product complex (PC) for SiF3NH2 + NH3 → SiF2(NH2)2 + HF (protolysis, gas phase), spin multiplicity 1 by ωB97X-D3(BJ) => H–F separation for the bond created by the reaction 0.96 Å, Mayer bond order for the hydrogen–fluorine bond established in the course of the reaction 0.87
the reaction Ta(CH3)3Cl2* → Ta(CH2)(CH3)2Cl2* + H* on Si-terminated TaSi2(10-12) precovered with 3.9 N(CH3)2 per nm², 1.53 nm² cell by harmonic transition-state theory on RPBE//rev-vdW-DF2 (remark: the surface itself rearranges; the layer rearranges into a higher form than its reference, and a lower one may exist; getting through the layer probably has a higher barrier; may be too fast, as any rise to the separated fragments isn't counted) => log10 of the reactive uptake coefficient at 300 °C, excluding site blocking by the layer -49.7
amorphous phase of In-Ga-Zn-O with 1:3:2 cation stoichiometry, O atom (bonded to 1 In and 2 Ga; 2.79 Å from the defect) at an O vacancy holding one H (charge -1; as H on metal; the missing O was bonded to 2 Ga and 2 Zn; nearest metals Ga at 1.8 Å, Zn at 2.2 Å, Ga at 2.4 Å, Zn at 3.3 Å and Ga at 3.6 Å) by LAK on r2SCAN geometries (remark: such values missed their lab check; a learned potential made the glass; metals trap two of the electrons, and in HSE06 such forms are almost never as stable as charge +1) => ¹⁷O quadrupolar coupling constant C_Q 4.48 MHz
bixbyite In2O3, sodium dopant on an indium site (Na_In), 6-fold O-coordinated In site, mean distance 2.19 Å, total magnetic moment 1 μB for q = +1 and 0 μB for q = 0 by HSE06 + one-dimensional multiphonon theory (remark: the same atoms are lower as another defect; the carrier changes its orbital on the way; other routes probably dominate; such values missed their lab check badly, and real capture can be far faster) => direct nonradiative multiphonon electron capture cross section at T = 300 K, initial charge state +1 4.9e-17 cm², direct nonradiative multiphonon electron capture cross section at T = 150 K, initial charge state +1 9.9e-18 cm², direct nonradiative multiphonon electron capture cross section at T = 450 K, initial charge state +1 1.4e-16 cm², direct multiphonon electron capture coefficient at 300 K for the defect in charge state +1 1.2e-09 cm³/s, activation energy of the electron capture cross-section near 300 K, charge state +1 0.07 eV
SiMe3(NMe2) adsorbed on bare amorphous HfO2, adsorbed as the whole molecule, 0.84 per square nanometre by r2SCAN+rVV10 (remark: not checked against measurements; one small patch, and a learned potential made the glass) => binding energy to the surface (negative if bound) -1.80 eV
solid Al2(tBu)4(CH5N2)2 (CH5N2 has SMILES CN[NH-]), molecular crystal, space group P21/c, 4 formula units per primitive cell, hypothetical packing copied from the Ga analogue by rev-vdW-DF2 => mass density 1.081 g/cm^3, lattice parameter along the unique axis 12.280 Å
zinc-blende AlP (space group F-43m), Ba on Al's site by DD-RSH-CAM => nearest-neighbour distance dNN of Ba (neighbour: P), charge +3 3.00 Å, off-center displacement of Ba (charge state +3) 0.98 Å, nearest-neighbour distance dNN of Ba (neighbour: P), charge +1 2.88 Å, off-center displacement of Ba (charge state +1) 1.08 Å, nearest-neighbour distance dNN of Ba (neighbour: P), charge 0 2.81 Å, off-center displacement of Ba (charge state 0) 0.91 Å
fluorinated w-ZnO(0001) bearing 5.6 bridging F per nm², etch step *ZnF2 + HF(g) → *ZnF2-F + H (on 1 O), where F is shared with Zn and Zn (HF splitting its H-F bond), cell area 1.08 nm² by rev-vdW-DF2//r2SCAN+rVV10 (remark: not checked against measurements; the polar slab has an unscreened field) => initial-state adsorption energy Ead (negative for binding) -0.90 eV, product energy relative to the separated reactants -0.68 eV
aqueous-phase silicon–nitrogen bond hydrolysis assisted by H3PO4 in silicon nitride modeled as the Si(NH2)(OH)2-NHSiH3 cluster, plus 3 explicit H2O, etchant conc. 1 M, proceeding associatively by r2SCAN-D4/SMD//B3LYP-D4 (remark: this method missed its lab check; another of the molecules may react from a side branch more easily; ωB97M-V's Si-N barriers are far below those from measured etch rates) => Gibbs free energy of activation ΔG‡ at 25 °C for the greatest climb from the reactants or any previously reached minimum 32.5 kJ mol⁻¹, log₁₀(k_TST/s⁻¹) per bond (25 °C, [etchant] = 1 M) 7.1
amorphous In-Ga-Zn oxide (In:Ga:Zn = 1:1:2), O atom (bonded to 2 Ga and 1 Zn; 3.11 Å from the defect) at interstitial H (charge -1; as H on metal; nearest metals Zn at 1.6 Å, Ga at 1.7 Å, Ga at 3.5 Å, In at 3.5 Å and In at 3.6 Å) by LAK on r2SCAN geometries (remark: such values missed their lab check; a learned potential made the glass; usually not the lowest form at this charge) => ¹⁷O quadrupolar coupling constant C_Q 5.00 MHz
one adsorbed magnesium atom at a step with a triangular microfacet (B type) on the (111) surface of platinum by transition-state theory on PBEsol (remark: the same calculation in r2SCAN+rVV10 missed its lab check on barriers; only a scale, as the barrier is under 3 kT) => terrace diffusion hop rate per path at 250 °C 1.8e+11 s⁻¹, terrace diffusion hop rate per path at 400 °C 3.4e+11 s⁻¹
Pd(111) (clean surface), ordered monolayer of the amine C10H6F17N (R-NH2 → RNH2*, R = 1H,1H,2H,2H-perfluorodecyl), 3.05 molecules/nm², 1 per cell by r2SCAN+rVV10 on rev-vdW-DF2 geometries (remark: not checked against measurements; r2SCAN+rVV10's magnetism here may be an artefact) => average reaction energy per adsorbate (uncoated surface and gas as reference, negative = favourable) -2.06 eV, φ (uncoated substrate) 5.34 eV
Ni(111) (clean surface), ordered monolayer of the sulfonic acid C12H26O3S (R-SO3H → RSO3* + ½ H2, R = dodecyl), 3.85 molecules/nm², 1 per cell by optB88-vdW on rev-vdW-DF2 geometries (remark: not checked against measurements) => average reaction energy per adsorbate (uncoated surface and gas as reference, negative = favourable) -2.47 eV
single Cu adatom on bare C54-TiSi2(001) by RPBE (remark: the same calculation in r2SCAN+rVV10 missed its lab check on barriers; the adatom is only metastable, as it can enter the surface; a lower site may have been missed; the adatom is metastable, as it's lower once it enters or rearranges the surface; it may sink or react before it hops; the thin slab distorts; the surface is metastable, as it has a lower form) => hopping diffusion barrier E_hop along the next-easiest direction after the easiest 0.389 eV
hydroxylated m-ZrO2(001) with 7.5 bridging OH per nm², reaction O-AlMeCl* + H2O → O-AlCl(OH)* + CH4 (co-reactant's ligand exchange; following O-H* + AlMe2Cl → O-AlMeCl* + CH4; the grafted Al is bonded to two O and one OH of the surface), cell area 1.07 nm² by HSE06-D3(BJ)//r2SCAN+rVV10 (remark: r2SCAN+rVV10 missed its lab check on barriers; a higher saddle may lie on the way; the barrier may be largely the molecule's release from another site) => intrinsic activation energy (adsorbed state to transition state) 1.16 eV, ΔETS (vs. separated reactants) 0.20 eV, activation barrier for the reverse reaction, starting from the adsorbed products 1.96 eV
reaction Ru(acac)3* → Ru(CH3C(O)CHC(CH2)O)(acac)2* + H* on Ru(10-15) precovered with 5.9 Al per nm², 1.69 nm² cell, acac: acetylacetonate by r2SCAN+rVV10//rev-vdW-DF2 (remark: the same calculation in rev-vdW-DF2 missed its lab check on clean surfaces' barriers) => Ea,app (from the gas-phase reactant) -3.33 eV
Ta atom dissolved interstitially in amorphous SiO2, net charge +2, mean of per-cell minimum-energy sites by DFT-r2SCAN (remark: this method missed its lab check; a learned potential made the glass) => distance between Ta and the closest atom 1.83 Å
amorphous In-Zn oxide (In:Zn = 1:2), O atom (bonded to 4 In; 2.63 Å from the defect) at an O vacancy (charge 0; the missing O was bonded to 2 In and 2 Zn; nearest metals Zn at 1.7 Å, In at 2.1 Å, In at 2.1 Å, Zn at 2.7 Å and Zn at 3.3 Å) by DFT-r2SCAN (remark: such values missed their lab check; a learned potential made the glass; it may ionize in a larger cell) => ¹⁷O quadrupolar coupling constant C_Q 2.23 MHz, asymmetry parameter of the nuclear quadrupole interaction 0.37
α-cristobalite SiO2(101) surface with 4.9 single silanol groups/nm², reaction Mg-O-H* + SiH3(NiPr2) → Mg-O-SiH3* + HNiPr2 (next cycle's ligand exchange; following O-H* + MgCp2 → O-Mg(C5H5)* + CpH and then O-Mg(C5H5)* + H2O → O-Mg(OH)* + CpH; the grafted Mg is bonded to two O and one OH of the surface), cell area 1.63 nm² by HSE06-D3(BJ)//r2SCAN+rVV10 (remark: not checked against measurements; includes a rearrangement of the surface; the reference surface relaxed to a lower form; the starting fragment isn't quite the equation's; the surface rearranged as it relaxed) => reactant Ead (negative for exothermic adsorption) -1.09 eV
SiO2 on Si(001), O atom (bonded to 2 Si at 1.61 to 1.63 Å with an angle of 147°; 3.1 Å from the defect's centre; 1.0 Å into the Si from the interface) at a Si dangling bond (backed by three Si, a model of the Pb1 centre) with B in place of the Si (charge 0; 1.1 Å into the Si from the interface) in a stack by r2SCAN ΔSCF on HSE06 geometries (remark: atoms' shifts narrowly missed their lab check; one small model of the interface; includes this model's interface dipole) => ΔBE(O 1s) vs. the interior mean of defect-free amorphous SiO2 -1.64 eV
4H-SiC (space group P6_3mc), boron dopant on a carbon site paired with an interstitial fluorine atom (B_C–F_i), 4H polytype, charge -1, spin 1/2, on the quasi-cubic site of C, about Cs symmetry, nucleus: Si with 3 C at 1.88 to 1.90 Å and 1 B at 1.91 Å, 1.91 Å from the atom with the most spin by DFT-HSE06 (remark: this charge is never the stable one; the isotropic part lacks core polarization) => ²⁹Si Fermi contact term -30.8 MHz, anisotropic HF interaction constant b for ²⁹Si (defined by A∥ = a + 2b) -10.7 MHz
reaction Ru(acac)2(CO)2* → Ru(acac)2(CO)* + CO* on Al-terminated RuAl(100) precovered with 1.9 acac per nm², 1.61 nm² cell, acac: acetylacetonate by harmonic transition-state theory on optB88-vdW//rev-vdW-DF2 (remark: the same calculation in rev-vdW-DF2 missed its lab check on clean surfaces' barriers; an adsorbed state may be short-lived; may be too fast, as any rise to the separated fragments isn't counted) => lg(k_fwd/s⁻¹) at 200 °C -0.4, lg(k_fwd/s⁻¹) at 300 °C 1.8, lg(k_fwd/s⁻¹) at 400 °C 3.5
AlN(0001) with 3/4 ML of F (1 ML = one per top-layer Al atom), surface F atom (bonded to Al; level with the adsorbate-free surface's top heavy atom; one of 2 alike) beside reacted SiH2Cl2 (split into ClH2Si (on Al and F) and Cl (on Al)), surface coverage 1.00 nm⁻² by HSE06 ΔSCF on r2SCAN+rVV10 geometries (remark: its lab check passed, but had no case like this; the slab has an unscreened polarization field; the slab's own field lowers the top's lines by roughly 0.55 eV against the substrate's; other products may be lower) => binding energy Eb of the fluorine 1s level with respect to the vacuum level of the surface without adsorbates (calibrated to one measured line) 690.09 eV
a-InZnO (In:Zn = 1:1), O atom (bonded to 1 In and 2 Zn; 3.32 Å from the defect) at an O vacancy (charge 0; the missing O was bonded to 1 In and 3 Zn; nearest metals In at 1.5 Å, Zn at 1.9 Å, Zn at 2.2 Å, Zn at 2.9 Å and Zn at 3.3 Å) by DFT-r2SCAN (remark: not checked against measurements; a learned potential made the glass; with the core hole its sign may differ) => O 1s binding energy shift in the initial-state approximation, relative to the O mean in the pristine film -0.47 eV, defect-induced initial-state shift in the O 1s binding energy of the same atom -0.11 eV